| crystal | system | method | remark | oxygen-17 quadrupolar coupling C_Q [MHz] |
|---|---|---|---|---|
| am-InGaZnO4 | O atom (bonded to 1 In and 2 Ga at 1.82 to 2.19 Å), melt-quench model no. 7, without defects | LAK on r2SCAN geometries | such values missed their lab check; a learned potential made the glass | 4.63 |